Calculated properties

compound, case, functional, remark, oxygen-17 quadrupolar coupling C_Q [MHz]
amorphous InGaZnO4, "O atom (bonded to 1 Ga and 3 Zn; to 1 Ga and 2 Zn without the defect; 1.67 Å from the defect) at an O vacancy (charge +2; the missing O was bonded to 1 In and 3 Zn; nearest metals Zn at 2.0 Å, Zn at 2.1 Å, In at 2.3 Å, Zn at 2.6 Å and In at 3.2 Å)", LAK on r2SCAN geometries, such values missed their lab check; a learned potential made the glass, -1.86